Calculated properties

bcc Fe in Im-3m, (110) surface, 17.7 Å film
functional: LDA
remark: doubtful: it includes the strain energy of another functional's geometry
surface energy: 3.30 J/m²
lab value: Fe (Im-3m): mean surface energy = 2.1 J/m² (generally measured just below the melting point)

(11-20) trigonal InTiAs2 surface in P3m1, #156, 4.2 Å film
functional: PBE
surface energy: 0.37 J/m²

In3PAsSb in Imm2, (010) surface, 8.9 Å film
functional: r²SCAN
surface energy: 0.51 J/m²

(110) ZnSe surface, 8.0 Å film
functional: PBEsol
surface energy: 0.41 J/m²
lab value: surface energy = 0.6 J/m² ((110) face, fracture energy, fracture experiments)

(101) tetragonal CsMn2P2 surface in I4/mmm, #139, 3.6 Å film
functional: PBEsol
surface energy: 1.01 J/m²

(010) orthorhombic CoNiGeSi surface in Pmc2_1, #26, 11.6 Å film
functional: r²SCAN
surface energy: 2.28 J/m²

(10-11) hexagonal ReFe3 surface in P6_3/mmc, #194, 8.8 Å film
functional: r²SCAN
remark: doubtful
surface energy: 3.76 J/m²

BaLi2GeS4 in I-42m, (100) surface, 16.7 Å film
functional: PET-OMAD-S (machine-learned potential)
surface energy: 0.44 J/m²

(100) monoclinic PdP2 surface in C2/c, #15, 8.8 Å film
functional: PET-OMAD-S+D3(BJ) (machine-learned potential)
surface energy: 1.39 J/m²

beta-Ga2O3 in C2/m, (110) surface, 12.0 Å film
functional: MACE-MPA-0 (machine-learned potential)
remark: doubtful: the cells may differ in a second way, such as a distortion that only some of them made, so their differences needn't come from the stated change
surface energy: 1.36 J/m²

BaLu2Zr in P-6m2, (11-20) surface, 6.9 Å film
functional: PBEsol
surface energy: 0.74 J/m²

(100) tetragonal LaCu2Sn2 surface in P4/nmm, #129, 8.9 Å film
functional: PBE+D3(BJ)
remark: doubtful: it includes the strain energy of another functional's geometry
surface energy: 1.25 J/m²